the reaction Ir(hfac)(CO)2* → Ir(hfac)(CO)* + CO* on Ir(111) precovered with 23.0 B per nm², 1.61 nm² cell, hfac: hexafluoroacetylacetonate
functional: rev-vdW-DF2
remark: the layer has a lower arrangement that the search missed; the surface itself rearranges; the layer rearranges into a higher form than its reference, and a lower one may exist; the search may have missed a lower arrangement of the layer
dTS(Ir-C), breaking bond: 3.44 Å
ν_imag of the transition state (magnitude, slab frozen): 97 cm^-1
net Bader charge of the adsorbate at the transition state: -2.67 e
E_ZPE(TS) − E_ZPE(IS): -0.06 eV